Calculated properties

| crystal | symmetry | functional | E_f [eV atom⁻¹] |
|---|---|---|---|
| intermetallic Sc3Ag2Zn4 | C2/m, #12 | r²SCAN | -0.3 |
| intermetallic Y4Ru2CuZn | R-3m, #166 | r²SCAN | -0.3 |